crystal  space group  case  functional  remark  reciprocal of the direction-averaged inverse hole effective mass [mₑ]  uniaxial stress (+ tensile, − compressive) [GPa]
monoclinic copper indium tungsten oxide (CuInW₂O₈)  P2  +2% [001] uniaxial strain  GGA-PBEsol  doubtful  2.648  3.383